First-principles data

HSE06 predicts that the (100) facet of Cu₂Ni₃Co (Pmn2₁) (thickness t = 4.9 Å) has a density of states N(E) averaged over approximately EF ± 0.2 eV of 0.266 states/eV per atom, a spin polarization near the Fermi level of 12.84 % and a maximum atom-resolved spin moment of 2.242 μ_B.
SevenNet-l3i5 (machine-learned potential) predicts that Li2CaAg2P2 (R-3m) has a formation energy from the elements of -0.63 eV per atom.
r²SCAN predicts that an As-for-Se substitution (AsSe) (next to 6 Ge) in SnGe₅Se₃Te₃ (Cm) (substituted fraction x = 1/9) has a theoretical largest energy gap near the Fermi level of 0.346 eV and a theoretical energy gap between occupied and unoccupied states of 0.000 eV.
rVV10 predicts that a Ti-for-Ca substitution (TiCa) in InCu₄Ca (F-43m) (substituted fraction x = 1/4) has a density of states N(E) averaged over approximately EF ± 0.4 eV of 0.401 states/eV per atom.
LDA predicts that the (101) surface of RuAl8 (I4/mmm) (14.2 Å film) has a density of states N(E) averaged over approximately EF ± 0.2 eV of 0.444 states/eV per atom.
r²SCAN predicts that the (100) facet of CuRhCa₃ (Pmmn) (thickness t = 12.6 Å) has a surface energy of 0.88 J m-2.
PET-OMAD-S+D3(BJ) (machine-learned potential) predicts that ordered In₀.₆₂₅Ga₀.₃₇₅Te₀.₂₅Se₀.₇₅ (Cm) has a bulk modulus B of 34 GPa.
r²SCAN gives Bi substituting for Mg in MgCuSnS4 (Imma) (1 in 4) a cell parameter a of 7.346 Å, a lattice constant b of 7.449 Å, a c-axis length of 10.44 Å, an average distance from the dopant site to its 6 nearest neighbors of 2.677 Å and a volume change per atom of 2.835 %.
PBEsol gives a Pt-for-Ru substitution (PtRu) in CuRuTa (I4mm) (substituted fraction x = 1/9) an energy of substitution of -0.49 eV.
PET-OMAD-S (machine-learned potential) predicts that Zr substituting for Ta in Ta2Nb4Si5 (C2/c) (1 in 8) has an energy of substitution of -0.12 eV.
r²SCAN predicts that a Cd-for-Cu substitution (CdCu) in Cu₂LiSi (Fm-3m) (substituted fraction x = 1/16) has a density of states N(E) averaged over approximately EF ± 0.4 eV of 0.206 states/eV per atom.
r²SCAN+rVV10 predicts that Nb₂PtTe₆ (C2/m) has a density of states N(E) averaged over approximately EF ± 0.2 eV of 0.253 states/eV per atom.
PBEsol predicts that the (101) facet of AmOCl (P4/nmm) (thickness t = 10.2 Å) (remark: doubtful) has a work function Φ of 4.30 eV.
r²SCAN predicts that the (010) facet of FeSbSe (P2₁/c) (thickness t = 12.1 Å) has a valence band maximum below the vacuum level of 4.76 eV.
WC gives ordered MgSe₀.₁S₀.₁Te₀.₈ (C222) (remark: doubtful: it includes the strain energy of another functional's geometry) a formation energy referenced to the I-4m2 phases of Mg₅STe₄ and Mg₅SeTe₄ of -0.031 meV per atom.
HSE03 predicts that the (10-10) facet of Al₆Zn₂Rh (P-62m) (thickness t = 12.3 Å) has a work function Φ of 4.50 eV.
HSE06 predicts that neutral Pd on the Bi site (PdBi) in Bi₂Pd₄Sr (I4/mcm) (28-site supercell, all Δμ = 0 relative to the elemental phases) (remark: doubtful: it includes the strain energy of another functional's geometry) has an energy of formation of 1.13 eV.
PBEsol predicts that a neutral vacancy on the In sublattice (VIn) (next to 4 As) in ordered In₀.₅Al₀.₅As₀.₅Sb₀.₅ (Cm) (32-site supercell, all Δμ = 0 relative to the elemental phases) (remark: doubtful) has an energy of formation of 3.11 eV.
HSE06 gives the (010) facet of IrPTe (Pca2₁) (thickness t = 18.2 Å) an electron affinity χ of 4.09 eV.
PBEsol predicts that Sc5Ni4Zn (P4/mmm) has a density of states N(E) averaged over approximately EF ± 0.2 eV of 0.713 states/eV per atom.
r²SCAN gives Ba4Bi2S (C2/m) a formation energy from the elements of -1.44 eV per atom.
OFR2 gives a Pb-for-In substitution (PbIn) in beta-W-type InNb₃ (substituted fraction x = 1/8) a density of states N(E) averaged over approximately EF ± 0.4 eV of 1.280 states/eV per atom.
r²SCAN gives neutral Zr on the Te site (ZrTe) in AlZr₆Te₂ (P31m) (calculated in a cell of 27 atoms) a mean outward displacement of first-shell atoms from the defect site of 0.000 Å and a largest displacement magnitude among host-lattice atoms of 0.174 Å.
PBEsol predicts that a Cd-for-Al substitution (CdAl) (3-fold site) in Al₂Hf₂Si₂C₅ (R3m) (substituted fraction x = 1/8) has an energy of substitution of 3.85 eV.
SevenNet-l3i5 (machine-learned potential) predicts that a Tl-for-Al substitution (TlAl) in Al₂Mo₃C (P4₁32) (substituted fraction x = 1/8) has an energy of substitution of 2.44 eV.
HSE06 predicts that the (101) surface of RhIn2 (I4/mcm) (8.6 Å film) has a theoretical VBM–CBM gap of 0.00 eV.
HSE06 gives a Pb-for-W substitution (PbW) in Al₁₂W (Im-3) (substituted fraction x = 1/4) a density of states N(E) averaged over approximately EF ± 0.4 eV of 0.253 states/eV per atom.
HSE03 gives the (100) surface of BaSe2S (P-421m) (14.1 Å film) a theoretical VBM–CBM gap of 1.72 eV.
HSE12s+SOC gives the (10-10) facet of Zr₂Hf (P6/mmm) (thickness t = 8.6 Å) (remark: doubtful: it includes the strain energy of another functional's geometry) a surface energy of 2.19 J m-2.
HSE06 predicts that a neutral vacancy on the S sublattice (VS) (site 2 of 4) in Zn₃Cd₃S₄Te₂ (P3m1) (calculated in a cell of 36 atoms) has a theoretical largest energy gap near the Fermi level of 1.260 eV and a theoretical energy gap between occupied and unoccupied states of 1.260 eV.
OFR2 gives SnInSr₂ (P2₁/m) a theoretical VBM–CBM gap of 0.00 eV.
PBEsol gives the (11-20) facet of Si₅C₃ (P3m1) (thickness t = 6.3 Å) a valence band maximum below the vacuum level of 4.67 eV.